First-principles data

Co<sub>2</sub>Ir<sub>2</sub>NiAg [Amm2] by PBEsol+DMFT => maximum long-time d-shell magnetic moment in the paramagnetic phase 0.901 μ_B, maximum instantaneous local moment of a d shell 1.675 μ_B, ratio of the quasiparticle effective mass to the band mass 1.853
Nb<sub>5</sub>Ta<sub>4</sub>Co [P4/mmm] by PBEsol+DMFT => maximum long-time d-shell magnetic moment in the paramagnetic phase 0.348 μ_B, maximum instantaneous local moment of a d shell 1.748 μ_B, ratio of the quasiparticle effective mass to the band mass 1.124
CrV<sub>2</sub>MoN<sub>4</sub> [P-3m1], (0001) biaxial strain, ε = -1% by PBEsol+DMFT => maximum long-time d-shell magnetic moment in the paramagnetic phase 0.430 μ_B, maximum instantaneous local moment of a d shell 1.907 μ_B, ratio of the quasiparticle effective mass to the band mass 1.361
CoPtNi3Al5 [I4/mmm] by PBEsol+DMFT => maximum long-time d-shell magnetic moment in the paramagnetic phase 0.375 μ_B, maximum instantaneous local moment of a d shell 1.354 μ_B, ratio of the quasiparticle effective mass to the band mass 1.335
Co<sub>5</sub>Ag<sub>3</sub> [Pmm2], in the Co<sub>5</sub>Pd<sub>3</sub> lattice by PBEsol+DMFT => maximum long-time d-shell magnetic moment in the paramagnetic phase 1.374 μ_B, maximum instantaneous local moment of a d shell 1.744 μ_B, ratio of the quasiparticle effective mass to the band mass 3.467
YMn3Ga9 [C2/m, no. 12] by PBEsol+DMFT => maximum long-time d-shell magnetic moment in the paramagnetic phase 1.596 μ_B, maximum instantaneous local moment of a d shell 2.451 μ_B, ratio of the quasiparticle effective mass to the band mass 2.718
Co5Al [P-62m], at 8 GPa by PBEsol+DMFT => maximum long-time d-shell magnetic moment in the paramagnetic phase 0.551 μ_B, maximum instantaneous local moment of a d shell 1.510 μ_B, ratio of the quasiparticle effective mass to the band mass 1.840
Ni2AuTe6 [P-31m, no. 162] by PBEsol+DMFT => maximum long-time d-shell magnetic moment in the paramagnetic phase 0.091 μ_B, maximum instantaneous local moment of a d shell 1.009 μ_B, ratio of the quasiparticle effective mass to the band mass 1.111
Ru2RhCo4Ni [P4/mmm] by PBEsol+DMFT => maximum long-time d-shell magnetic moment in the paramagnetic phase 0.472 μ_B, maximum instantaneous local moment of a d shell 1.577 μ_B, ratio of the quasiparticle effective mass to the band mass 1.643
Mn<sub>8</sub>O [Fm-3m] by PBEsol+DMFT => maximum long-time d-shell magnetic moment in the paramagnetic phase 1.372 μ_B, maximum instantaneous local moment of a d shell 2.500 μ_B, ratio of the quasiparticle effective mass to the band mass 2.137
alpha-Ti [P6<sub>3</sub>/mmc], strained +6.75% in shear between [0001] and [11-20] by PBEsol+DMFT => maximum long-time d-shell magnetic moment in the paramagnetic phase 0.143 μ_B, maximum instantaneous local moment of a d shell 1.681 μ_B, ratio of the quasiparticle effective mass to the band mass 1.216
Ta<sub>2</sub>Co<sub>8</sub>NiGa [P3m1] by PBEsol+DMFT => maximum long-time d-shell magnetic moment in the paramagnetic phase 0.655 μ_B, maximum instantaneous local moment of a d shell 1.551 μ_B, ratio of the quasiparticle effective mass to the band mass 1.620